Calculated properties

## the transition state for diffusion of B into the ferromagnetic Ni(100) surface, 1.8 B atoms/nm², between its most stable site on the surface and that up to 2.15 Å deep
rev-vdW-DF2 results
max. host atom displacement: 1.03 angstrom
strain energy in the host matrix: 1.17 eV

## transition state for B diffusion into Nb(110), 1.6 B/nm², most stable surface site ↔ most stable subsurface site within the top 2.15 Å
rev-vdW-DF2 results
max. host atom displacement: 0.45 angstrom
strain energy in the host matrix: 1.13 eV

## transition state for diffusion of C into the Si/Ti-terminated C54-TiSi2(131) surface, axes a < b < c, 1.4 C atoms/nm², between its most stable site up to 2.15 Å deep and that 2.15 to 4.3 Å deep
rev-vdW-DF2 results
max. host atom displacement: 1.27 angstrom
strain energy in the host matrix: 1.59 eV